formula, symmetry, system, functional, remark, result
WNi, "R-3m, #166", -, EAM (force field), -, Voigt–Reuss–Hill shear modulus 29.97 GPa; Young's modulus (Voigt–Reuss–Hill average) 83.75 GPa; C11 220.5 GPa; C12 114.3 GPa; C13 80.45 GPa; C33 233.4 GPa
Pb2HfO4, "I4/mmm, #139", under 4 GPa pressure, DFT-PBEsol, -, mean atomic volume 15 Å^3/atom
CuFeV4O12, "P-1, #2", -0.5% axial strain in the [100] direction, CHGNet 0.3.0 (machine-learned potential), -, "E_strain 0.038 meV per atom; uniaxial stress (+ tensile, − compressive) -0.132 GPa"
ordered PbZr0.5Ti0.5O3, "R3m, #160", -, MACE-MPA-0+D3(BJ) (machine-learned potential), -, structural energy difference relative to the Amm2 form -0.47 meV per atom
HfTa2NbC4, P2/m, +3% shear strain between [010] and [001], DFT (r2SCAN), doubtful: a label or description may not fit the structure that was computed, distance from hafnium to the closest atom in its first coordination shell 2.261 Å; longest Hf–X distance (X = first-shell neighbor) 2.299 Å
CoAg, R-3m, -, MACE-MPA-0 (machine-learned potential), -, mean atomic volume 15 Å^3/atom
Li2MnV3O8, "R3m, #160", under 8 GPa pressure, PW91, doubtful: the gap is so narrow that the bands may be inverted, effective mass of electrons 1.63 m₀
Ni3Ag3Sn2, "Pm, #6", ε_biax = +1.2% in the (001) plane, DFT-PBE, -, longest Ni–X distance (X = first-shell neighbor) 3.104 Å; out-of-plane strain normal to (001) -1.232 %